Calculated properties

When rhombohedral Al2O7Sb2Sr (R32, No. 155) is calculated with an optimally tuned hybrid (PBE-based), the optimally tuned short-range exact-exchange fraction is 31.6 % and the spread of the Wannier function used for tuning is 1.07 Å². When fergusonite YNbO4 (C2/c) is calculated with an optimally tuned hybrid (PBE-based), the optimally tuned short-range exact-exchange fraction is 23.8 % and the spread of the Wannier function used for tuning is 1.10 Å². When tetragonal BaCuFS (P4/nmm, No. 129) is calculated with an optimally tuned hybrid (PBE-based), the optimally tuned short-range exact-exchange fraction is 24.9 % and the spread of the Wannier function used for tuning is 2.18 Å².